Calculated properties

Crystal  Space group  Theory  Misfit strain for the best symmetry-preserving match to GaN(0001) [%]  Smallest commensurate supercell area on GaN(0001) with strain ≤ 2% [Å²]  ε_misfit for the best simple lattice match to GaN(0001) without symmetry breaking [%]  ε_misfit on GaN(0001) (best simple lattice match) [%]
hexagonal Ni11Ta12B10  P-6m2  r2SCAN meta-GGA  1.0  35  1.0  1.0
SrLa5Ga5SiO18  P3  r2SCAN meta-GGA  0.8  26  0.8  0.8
hexagonal Ni3Ta4B2  P-62m  r2SCAN meta-GGA  6.3  132  6.3  6.3
trigonal HfGa5La5SrO18  P3  r2SCAN meta-GGA  1.1  26  1.1  1.1